Simulation summary

| compound | functional | maximum dynamically screened moment of a d shell in the paramagnetic state [Bohr magnetons] | max. instantaneous d moment [Bohr magnetons] |
|---|---|---|---|
| perovskite FeO3Sr | PBEsol+DMFT | 3.704 | 3.872 |